Crystal  Case  Functional  Remark  Reaction energy of the ligand's uptake [eV]
a-Al<sub>2</sub>O<sub>3</sub> with 7.2 F/nm²  reaction Al(NH3)* + NH3(g) → Al(NH3)2* at a top Al atom (originally bonded to 2 O and 2 F), surface unit cell of 1.11 nm²  RPBE//r2SCAN+rVV10  not checked against measurements; a state may be metastable; one patch of a glass that a learned potential made; the surface is metastable, as it has a lower form  -0.81
fluorinated β-Ga<sub>2</sub>O<sub>3</sub> (010) surface with an F coverage of 11.6 nm⁻²  reaction Ga(OCH3)2* + F* + CH3OH(g) → Ga(OCH3)3* + HF(g) at a top Ga atom (originally bonded to 3 F and 2 O), surface unit cell of 1.37 nm²  HSE06-D3(BJ)//r2SCAN+rVV10  not checked against measurements; a state may be metastable; the surface is metastable, as it has a lower form  0.10
β-ZrF<sub>4</sub> (100) surface  reaction Zr(C2H5)3* + F* + C2H6(g) → Zr(C2H5)4* + HF(g) at a top Zr atom (originally bonded to 6 F), surface unit cell of 1.54 nm²  HSE06-D3(BJ)//r2SCAN+rVV10  not checked against measurements  3.93
amorphous AlF<sub>3</sub> model  reaction Al(Me2amd)2* + F* + H(Me2amd)(g) → Al(Me2amd)3* + HF(g) (Me2amd = N,N'-dimethylacetamidinate) at a top Al atom (originally bonded to 5 F), surface unit cell of 1.39 nm²  ωB97M-V//r2SCAN+rVV10  not checked against measurements; a state may be metastable; one site of one small amorphous model  1.34
HfF<sub>4</sub>(100) surface  reaction Hf* + F* + Si(CH3)3(OCH3)(g) → Hf(OCH3)* + SiF(CH3)3(g) at a top Hf atom (originally bonded to 6 F), surface unit cell of 1.52 nm²  rev-vdW-DF2//r2SCAN+rVV10  not checked against measurements  -0.57
Cl-terminated (-111) surface of monoclinic HfO<sub>2</sub> with 9.2 Cl atoms per nm²  reaction Hf* + Cl* + H2(g) → HfH* + HCl(g) at a top Hf atom (originally bonded to 4 O and 3 Cl), surface unit cell of 1.31 nm²  r2SCAN+rVV10  not checked against measurements; includes the strain of a crowded layer; may include a rearrangement of the surface  0.78
fluorinated m-ZrO<sub>2</sub>(-111) with 18.0 F/nm²  reaction Zr(NMe2)3* + F* + HNMe2(g) → Zr(NMe2)4* + HF(g) at a top Zr atom (originally bonded to already come out onto the surface, 6.4 Å from its site, and has 6 F), on a reconstructed surface, cell area 1.33 nm²  RPBE//r2SCAN+rVV10  not checked against measurements; a state may be metastable; includes a rearrangement of the surface; the surface has many rebuilt forms, and lower ones may exist; the surface is metastable, as it has a lower form  2.81